Calculated properties

alpha-SmB3O6, conduction electrons; r²SCAN with spin–orbit coupling; Seebeck coefficient at 300 K (doping 1e+18 per cm³): -709 μV/K; Seebeck coefficient at 300 K (doping 1e+19 per cm³): -511 μV/K; Seebeck coefficient at 300 K (doping 1e+20 per cm³): -313 μV/K; Seebeck coefficient at 300 K (doping 1e+21 per cm³): -124 μV/K